{"compound": "CrB3P", "space_group": "P21/c", "method": "DFT-PBE", "unit cell dimension a [Å]": 6.453, "b [Å]": 5.425, "unit-cell edge length c [Å]": 5.744, "cell angle beta (conventional cell) [°]": 114.8}